At the r2SCAN level, SnSi3 (tin silicide) (No. 156) shows a lattice parameter a of 4.029 Å and a c-axis lattice parameter of 13.38 Å.

According to r2SCAN, a Ga_Si center in YKSiS4 (No. 4) (site fraction 1/4) has a lattice parameter a of 6.473 Å, a b of 6.491 Å, a c-axis lattice parameter of 8.669 Å, a mean distance between the dopant and its 4 nearest neighbours of 2.257 Å and a relative change in mean atomic volume of -0.222 %.

At the HSE06 level, a (100)-oriented surface of potassium tetrahydridoborate (No. 137) (t_film = 4.6 Å) shows an ionization potential (IP) of 7.6 eV.

At the TM level, a neutral Sb_Sr center in Sr2PdPt3Sb4 (strontium palladium platinum antimonide) (No. 115) (30-atom host supercell, chemical potentials taken from the elemental phases) (remark: doubtful: it includes the strain energy of another functional's geometry) shows an E_form of 2.6 eV.